DFT results

Crystal, Space group, Method, net magnetic moment μ [Bohr magnetons per atom]
BaAlBS4, I222, DFT (r2SCAN), 0.0
hexagonal nickel monotelluride, -, r²SCAN+rVV10, 0.0
silver gold oxide (AgAu3O6), "P1, No. 1", r²SCAN+rVV10, 0.0
Mg6Ni16P7, Fm-3m, DFT (r2SCAN), 0.0